Calculated properties

Compound; Space group; Case; Functional; Remark; Result
an O vacancy in amorphous InGaZnO4 (cooled at 270 K/ps); -; 168-atom sample no. 3, Fermi level at the conduction band minimum, against ½O2; r2SCAN; "a learned potential made the glass; not checked against measurements; corrected for the glass's own relaxation"; sum of the lowest formation energy and the long-range migration barrier, charge +2 3.44 eV
GaAs; F-43m; Cr on Ga's site at the As core of the 90° Shockley partial, Burgers vector 1/6⟨112⟩, line along ⟨110⟩, glide plane (111), core structure: glide set, with the double-period reconstruction, one defect per 16.0 Å of line; HSE06 on r2SCAN geometries; not checked against measurements; "thermodynamically stable defect charge state at the core, midgap Fermi level -1 e; most stable charge state in the bulk with the Fermi level at mid-gap -1 e; +1/0 charge-state transition energy in the bulk crystal, away from the dislocation, referenced to the bulk valence band edge 0.09 eV; 0/-1 charge-state transition energy in the bulk crystal, away from the dislocation, referenced to the bulk valence band edge 0.62 eV"
a single Ni adatom on bare Ge(100), with buckled dimers (p(2×2)); -; including any reaction with the surface; PBEsol; "the same calculation in r2SCAN+rVV10 missed its lab check; an atom lies within the surface; it reacts with the surface, and a lower structure may well be missing"; binding energy relative to the free atom (positive = bound) 4.81 eV
dissociation of gaseous WF2Cl2⁺ into WFCl2 and F⁺; -; -; ωB97M-V//ωB97X-D3(BJ); not checked against measurements; D(0 K) 14.15 eV